First-principles data

- HfN in Fm-3m, stretched along [110], otherwise unconstrained: r2SCAN interatomic distance of the most elongated Hf-N neighbor pair at 12.5% strain in tension 2.365 Å, interatomic distance of the most elongated Hf-N neighbor pair at 15% strain in tension 2.390 Å, interatomic distance of the most elongated Hf-N neighbor pair at 17.5% strain in tension 2.418 Å